Within r²SCAN+rVV10 on rescaled rev-vdW-DF2 geometries, the Sc-terminated ScSi(010) surface with one Sc atom at 4.8 Å depth replaced by W (axes c < a < b) (remark: the same calculation in rev-vdW-DF2 missed its lab check on pure metals; run without spin, though it may be magnetic) is found to have an E_f(W_Sc) with respect to solid W and Sc of 2.24 eV.
Within ωB97M-V/SMD//B3LYP-D4 with no outer waters, the monoanion [CrF4(H2O)2]⁻ in water solution (S = 3/2 state in an octahedral environment) is found to have a lowest Cr–F Wiberg bond index of 0.42, a Cr–F Wiberg bond index (highest value) of 0.48 and a WBI(Cr–OH₂) of 0.24.
the dissociation step *CH3NH2 → *CH3 + *NH2 on the (111) facet of Al3Sc terminated by both Al and Sc was studied in rev-vdW-DF2 (remark: not checked against measurements), where its reaction energy for separately adsorbed reactants and products equals -0.62 eV.
vacancy-compensated Ga-doped Pca2₁ Hf0.5Zr0.5O2, Ga on 6.25% of cation sites and vacancies on 1.56% of O sites ((001) film biaxially strained by -1%, one Hf15Zr15Ga2O63 SQS, P reversal in 32 f.u., lowest path found, path unconstrained) was studied in PBEsol (remark: not checked against measurements), where its ferroelectric switching barrier equals 30.2 meV per formula unit.
D022 vanadium trialuminide (I4/mmm, tetragonal) (D0_22 structure, (101) single crystal, in-plane transport perpendicular to [010], fully diffuse surface scattering (p = 0)) was studied in r²SCAN + a Boltzmann size-effect model (remark: not checked against measurements; its bulk resistivity comes from a calculation that missed its lab check), where its square-wire resistivity at 295 K and 5 nm linewidth equals 183 micro-ohm cm, its square-wire resistivity at 295 K and 10 nm linewidth equals 114 micro-ohm cm and its square-wire resistivity at 295 K and 20 nm linewidth equals 75.4 micro-ohm cm.
the surface step MoOCl3* + B* → MoOCl2* + BCl* on the (110) face of molybdenum was studied in harmonic transition-state theory on optB88-vdW//rev-vdW-DF2 (remark: the same calculation in rev-vdW-DF2 missed its lab check on barriers; only an estimate, as no saddle converged), where its base-10 logarithm of the per-site forward rate constant in s⁻¹ at 200 °C and unit coverages equals 1.5, its base-10 logarithm of the per-site forward rate constant in s⁻¹ at 300 °C and unit coverages equals 3.6, its base-10 logarithm of the per-site forward rate constant in s⁻¹ at 400 °C and unit coverages equals 5.1 and its log₁₀(k_−1/s⁻¹), reverse step, per site with θ = 1 for each reacting adsorbate, T = 300 °C equals 5.1.
Germanium diffusing by the vacancy mechanism in MoSi2 (moly disilicide) (I4/mmm, tetragonal) (on the Si sublattice, in a pair with one Si vacancy) was studied in PBEsol on r²SCAN geometries (remark: the same calculation in r2SCAN missed its lab check; may not be converged with the cell's size), where its Ea for diffusion at constant cv equals 0.53 eV.
Within r²SCAN+rVV10, a surface O atom (bonded to 2 Al, and to Al of the adsorbate; accepting an H bond from O; level with the adsorbate-free surface's top heavy atom) beside the adsorbed product of the step O-AlMe2* + H2O → O-AlMe(OH)* + CH4 (earlier: AlMe3 monomer binds at O-H and loses Me as CH4) on hydroxylated α-Al2O3(0001), with 15.3 bridging OH per nm² (coverage 0.73 per nm²) (remark: the product may have lower forms) is found to have a length of the shortest oxygen–aluminum bond of 1.79 Å, a max. O-Al bond distance of 1.89 Å, an O–Al(ads) bond length of 1.77 Å and a r(H···A) as hydrogen-bond acceptor from O–H of 2.16 Å.
the reaction Mo(N(CH3)2)2* → Mo(N(CH3)2)* + N(CH3)2* on Si-terminated Mo3Si(110) was studied in harmonic transition-state theory on rev-vdW-DF2 (remark: this method missed its lab check on barriers), where its base-10 logarithm of the forward reaction rate constant in s⁻¹ at 200 °C equals 7.1, its base-10 logarithm of the forward reaction rate constant in s⁻¹ at 300 °C equals 8.4, its base-10 logarithm of the forward reaction rate constant in s⁻¹ at 400 °C equals 9.4 and its log₁₀(k_−1/s⁻¹), reverse step, per site with θ = 1 for each reacting adsorbate, T = 300 °C equals 11.2.
Within PBEsol, Hf0.5Zr0.5O2, tetragonal, S.G. P42/nmc, 12.5% of cation sites occupied by Te (cell and ions relaxed to zero stress, single Hf14Zr14Te4O64 SQS cell) (remark: not checked against measurements; the tetragonal cell is distorted, and is tetragonal only on average; the cell is held, and may deform if free) is found to have a mean high-frequency relative permittivity of 5.65.
Within DD-RSH-CAM, the point defect F_Se in AsGeSe (Pnna, orthorhombic) (remark: a charge may not be stable; this method missed its lab check on levels) is found to have a ZPL position for hole capture by a center of charge 0 of 1.30 eV, a relaxation energy for hole capture in charge state 0 of 0.70 eV, a mean phonon energy of the q → q + 1 hole-capture transition with q = 0 of 15 meV, a lower limit on the Huang–Rhys factor for hole capture by a center of charge 0 of 46.1, a classical barrier for nonradiative hole capture in charge state 0 of 0.13 eV and an emission maximum assuming radiative hole capture by a center of charge 0 of 0.61 eV.
Within LAK on r²SCAN geometries, an In atom (neighbours O at 2.08, 2.12, 2.21 and 2.23 Å; nearest metal Zn at 2.84 Å; 1.8 Å from the defect) with the most spin in its sphere at an O vacancy (charge +1; the missing O was bonded to 3 In and 1 Zn; nearest metals In at 1.8 Å, Zn at 1.9 Å, In at 2.5 Å, In at 2.6 Å and Ga at 3.5 Å) in amorphous InGaZnO4 (remark: not checked against measurements; a learned potential made the glass; the isotropic part lacks core polarization; this form is never the stable one in HSE06) is found to have an isotropic hyperfine interaction with the indium-115 nucleus of 3003 MHz, a smallest-magnitude principal value of the ¹¹⁵In hyperfine tensor of 2898 MHz, a ¹¹⁵In HFCC (intermediate-magnitude principal component) of 2900 MHz and a ¹¹⁵In HFCC (largest-magnitude principal component) of 3210 MHz.
nitrogen adatom layer on the HfN(100) surface exposing both hafnium and nitrogen (supercell area of 1.03 nm²) was studied in harmonic free energies on RPBE//rev-vdW-DF2 (remark: not checked against measurements; rough, and ignores reactions), where its equilibrium surface density of the adlayer, 200 °C, 10 Pa N2 equals 0.0 per nm², its equilibrium surface density of the adlayer, 300 °C, 10 Pa N2 equals 0.0 per nm² and its equilibrium surface density of the adlayer, 400 °C, 10 Pa N2 equals 0.0 per nm².
Within r²SCAN+rVV10, wurtzite AlN alloyed with Ca and Ti at 8.33% and 8.33% of the cation sites, respectively ((0001) film, 0% biaxial strain, one Al40Ca4Ti4N48 SQS) (remark: not checked against measurements) is found to have a longitudinal bulk acoustic wave velocity along the c axis, open circuit of 9.92 km/s.
Within LAK + Landauer transport, the fcc Cu(111) / about 10 Å of melt-quenched TaN / fcc Cu(111) junction (the lowest in energy of 3 small samples, listed from the bottom up, close-packed rows parallel, the two leads aligned) (remark: the same calculation in r2SCAN missed its lab check on sharp joins of pure metals; a learned potential made the glass) is found to have a specific resistance (resistance × area) of 3.36 fΩ m², an average reflection probability R of 78.9 % and a ballistic Landauer conductance per unit area of 0.2349 ×10¹⁵ S/m².
Sn_In with added H near the a-Al2O3/a-In3GaZn2O8 interface (depth in a-Al2O3 = 0.0 Å, relative to interface 1) was studied in r2SCAN (remark: one site in one model; this method missed its lab check), where its O–H bond length in charge state +2 equals 0.974 Å, its harmonic O-H stretch wavenumber, charge state +2 equals 3608 1/cm, its fundamental O-H stretch frequency (anharmonic), charge state +2 equals 3410 1/cm, its harmonic O–deuterium stretch wavenumber, q = +2 equals 2626 1/cm and its anharmonically corrected O-D stretch wavenumber for charge state +2 equals 2522 1/cm.